Calculated properties

Q: What does r2SCAN meta-GGA give for an O atom (bonded to 1 In, 1 Ga and 1 Zn; 4.00 Å from the defect) at interstitial H (charge +1; as a hydroxyl; nearest metals Zn at 2.2 Å, Zn at 2.6 Å, Ga at 2.7 Å, Ga at 2.8 Å and In at 2.9 Å) in amorphous phase of In-Ga-Zn-O with 1:2:1 cation stoichiometry (remark: such values missed their lab check; a learned potential made the glass)?
A: The ¹⁷O C_Q is 3.18 MHz and the quadrupole asymmetry parameter η is 0.29.

Q: What does r2SCAN meta-GGA give for an O atom (bonded to 3 Ga; 3.91 Å from the defect) at interstitial H (charge +1; as a hydroxyl; nearest metals Zn at 2.4 Å, Ga at 2.5 Å, Ga at 2.5 Å, In at 2.7 Å and In at 2.8 Å) in amorphous phase of In-Ga-Zn-O with 1:4:1 cation stoichiometry (remark: such values missed their lab check; a learned potential made the glass; the sign means little, as η is near 1)?
A: The ¹⁷O C_Q is 2.93 MHz and the quadrupole asymmetry parameter η is 0.90.

Task: estimate the LAK on r²SCAN geometries result for an O atom (bonded to 2 Ga and 1 Zn; 2.54 Å from the defect) at an O vacancy holding one H (charge -1; as H on metal; the missing O was bonded to 1 Ga and 3 Zn; nearest metals Ga at 1.6 Å, Zn at 1.8 Å, Zn at 2.1 Å, Zn at 2.7 Å and Ga at 3.2 Å) in amorphous oxide of Ga and Zn in the atomic ratio 1:5 (remark: such values missed their lab check; a learned potential made the glass; metals trap two of the electrons, and in HSE06 such forms are almost never as stable as charge +1).
Answer: ¹⁷O C_Q 4.35 MHz

Q: What does r2SCAN meta-GGA give for an O atom (bonded to 2 In and 1 Ga; 2.86 Å from the defect) at an O vacancy (charge +2; the missing O was bonded to 2 In and 1 Ga; nearest metals Ga at 2.3 Å, In at 2.5 Å, In at 2.5 Å, Ga at 2.6 Å and In at 2.9 Å) in amorphous oxide of In and Ga in the atomic ratio 3:1 (remark: such values missed their lab check; a learned potential made the glass)?
A: The ¹⁷O C_Q is 4.68 MHz and the quadrupole asymmetry parameter η is 0.15.

Q: What does HSE06 on r²SCAN geometries give for an O atom (bonded to 4 In; 3.44 Å from the defect) at an O vacancy holding one H (charge -1; as H on metal; the missing O was bonded to 4 In; nearest metals In at 1.7 Å, In at 2.4 Å, In at 2.5 Å, In at 2.5 Å and Zn at 2.8 Å) in amorphous oxide of In and Zn in the atomic ratio 2:1 (remark: such values missed their lab check; a learned potential made the glass; it may ionize in a larger cell; metals trap two of the electrons, and in HSE06 such forms are almost never as stable as charge +1; includes a lasting rearrangement of the glass)?
A: The ¹⁷O C_Q is -2.50 MHz.

Task: estimate the LAK on r²SCAN geometries result for an O atom (bonded to 2 In and 2 Zn; 3.61 Å from the defect) at interstitial H (charge -1; as a hydroxyl; nearest metals Ga at 2.3 Å, Ga at 2.4 Å, In at 2.7 Å, In at 2.8 Å and In at 3.0 Å) in amorphous In-Ga-Zn oxide (In:Ga:Zn = 2:3:1) (remark: such values missed their lab check; a learned potential made the glass; metals trap two of the electrons, and in HSE06 such forms are almost never as stable as charge +1; includes a lasting rearrangement of the glass).
Answer: ¹⁷O C_Q -2.42 MHz

Q: What does HSE06 on r²SCAN geometries give for an O atom (bonded to 1 In, 1 Ga and 1 Zn; 3.06 Å from the defect) (the lower in coupling of 2 such) at an O vacancy holding one H (charge -1; as H on metal; the missing O was bonded to 2 In and 2 Zn; nearest metals Zn at 1.8 Å, Zn at 2.0 Å, In at 2.1 Å, In at 2.6 Å and Zn at 3.8 Å) in amorphous InGaZnO₄ (remark: such values missed their lab check; a learned potential made the glass; it may ionize in a larger cell; metals trap two of the electrons, and in HSE06 such forms are almost never as stable as charge +1)?
A: The ¹⁷O C_Q is 4.96 MHz.

Q: What does r2SCAN meta-GGA give for an O atom (bonded to 1 In and 3 Zn; 1.75 Å from the defect) at an O vacancy (charge +2; the missing O was bonded to 2 In and 2 Zn; nearest metals Zn at 1.8 Å, In at 2.6 Å, Zn at 2.6 Å, In at 2.7 Å and In at 3.4 Å) in amorphous phase of In-Ga-Zn-O with 2:1:3 cation stoichiometry (remark: such values missed their lab check; a learned potential made the glass; includes a lasting rearrangement of the glass; the sign means little, as η is near 1)?
A: The ¹⁷O C_Q is -2.76 MHz and the quadrupole asymmetry parameter η is 0.93.

Q: What does LAK on r²SCAN geometries give for an O atom (bonded to 3 Ga and 1 Zn; 3.32 Å from the defect) at interstitial H (charge +1; as a hydroxyl; nearest metals Ga at 2.4 Å, Zn at 2.6 Å, Ga at 2.7 Å, Zn at 2.9 Å and Ga at 3.1 Å) in amorphous Ga-Zn oxide (Ga:Zn = 1:1) (remark: such values missed their lab check; a learned potential made the glass)?
A: The ¹⁷O C_Q is 3.60 MHz.

Q: What does r²SCAN with semicore states give for an O atom (bonded to 3 In at 2.01 to 2.16 Å) in amorphous phase of In-Ga-Zn-O with 3:2:1 cation stoichiometry (melt-quench model no. 8, without defects) (remark: such values missed their lab check; a learned potential made the glass)?
A: The ¹⁷O C_Q is 4.35 MHz.

Task: estimate the HSE06 on r²SCAN geometries result for an O atom (bonded to 1 In and 2 Ga; 2.72 Å from the defect) at interstitial H (charge -1; as a hydroxyl; nearest metals Ga at 2.4 Å, Ga at 2.5 Å, Ga at 2.5 Å, In at 2.9 Å and Ga at 3.2 Å) in amorphous oxide of In and Ga in the atomic ratio 1:2 (remark: such values missed their lab check; a learned potential made the glass; metals trap two of the electrons, and in HSE06 such forms are almost never as stable as charge +1).
Answer: ¹⁷O C_Q -6.35 MHz

Q: What does LAK on r²SCAN geometries give for an O atom (bonded to 3 In and 1 Ga; 3.00 Å from the defect) at an O vacancy holding two H (charge +2; as one H on metal and a hydroxyl; the missing O was bonded to 2 In and 1 Ga; nearest metals Ga at 1.9 Å, In at 2.2 Å, In at 2.2 Å, In at 3.4 Å and In at 3.7 Å) in amorphous oxide of In and Ga in the atomic ratio 2:1 (remark: such values missed their lab check; a learned potential made the glass)?
A: The ¹⁷O C_Q is -3.04 MHz.

Task: estimate the r²SCAN with semicore states result for an O atom (bonded to 3 In and 1 Zn at 2.07 to 2.25 Å) in amorphous oxide of In and Zn in the atomic ratio 5:1 (melt-quench model no. 7, without defects) (remark: such values missed their lab check; a learned potential made the glass).
Answer: ¹⁷O C_Q 1.54 MHz

Q: What does LAK on r²SCAN geometries give for an O atom (neighbours Ga at 1.89 Å (which has 4 O), Zn at 2.02 Å (4 O), In at 2.24 Å (6 O), In at 2.35 Å (5 O); 3.54 Å from the defect) at an O vacancy with one H 3.7 Å away (charge +1; as H on metal; the missing O was bonded to 3 In and 1 Zn; the metals nearest to the vacant site are Zn at 1.6 Å, In at 2.1 Å, In at 2.6 Å, Zn at 3.0 Å and In at 3.0 Å) in amorphous In-Ga-Zn oxide (In:Ga:Zn = 5:1:3) (remark: such values missed their lab check; a learned potential made the glass; the sign means little, as η is near 1)?
A: The ¹⁷O C_Q is 1.24 MHz and the quadrupole asymmetry parameter η is 0.61.

Q: What does r²SCAN with semicore states give for an O atom (bonded to 3 Ga at 1.86 to 1.97 Å) in amorphous oxide of In and Ga in the atomic ratio 1:1 (melt-quench model no. 6, without defects) (remark: such values missed their lab check; a learned potential made the glass)?
A: The ¹⁷O C_Q is 5.23 MHz.

Q: What does LAK on r²SCAN geometries give for an O atom (bonded to 1 In and 3 Zn; 3.24 Å from the defect) at interstitial H (charge -1; as a hydroxyl; nearest metals Zn at 2.4 Å, Zn at 2.5 Å, In at 2.9 Å, Zn at 3.0 Å and In at 3.1 Å) in amorphous oxide of In and Zn in the atomic ratio 1:2 (remark: such values missed their lab check; a learned potential made the glass; it may ionize in a larger cell; metals trap two of the electrons, and in HSE06 such forms are almost never as stable as charge +1; includes a lasting rearrangement of the glass)?
A: The ¹⁷O C_Q is 0.50 MHz.